RuCuAl4 in P21/m, No. 11 (-1.5% uniaxial strain along [001]) was studied in DFT (PBEsol), where its mean atomic volume equals 16 Å^3/atom. NiAl5 in C2/m, No. 12 was studied in EAM (force field), where its mean atomic volume equals 15 Å^3/atom.